{"compound": "triclinic intermetallic MnFe2Co2", "space_group": "No. 2", "method": "MACE-MPA-0 (machine-learned potential)", "remark": "doubtful", "energy of mixing from MnFe4 and MnCo4 in the C2/m structure [meV/atom]": -26.24}